Within HSE06 on r²SCAN geometries, a Ga atom (bonded to 4 O; 3.87 Å from the defect) (the higher in coupling of 2 such) at an O vacancy holding one H (charge +1; as H on metal; the missing O was bonded to 2 In and 1 Zn; nearest metals Zn at 1.8 Å, In at 2.1 Å, In at 2.1 Å, Ga at 3.3 Å and Zn at 3.5 Å) in a-InGaZnO4 cooled at a rate of 3 × 10¹² K/s (remark: such values missed their lab check; a learned potential made the glass) is found to have a ⁷¹Ga quadrupole coupling C_Q (eQV_zz/h) of -10.2 MHz.